DFT results

crystal, space group, functional, elastic Debye temperature [K]
InSnO3, P-31m, PBEsol, 296.9